* α-beryllium bromide, conduction-band electrons: HSE06 + spin-orbit coupling (S²σ/τ)_max at T = 300 K 9.0 ×10¹⁰ W/(m K² s), (S²σ/τ)_max at T = 600 K 30 ×10¹⁰ W/(m K² s), (S²σ/τ)_max at T = 900 K 53 ×10¹⁰ W/(m K² s)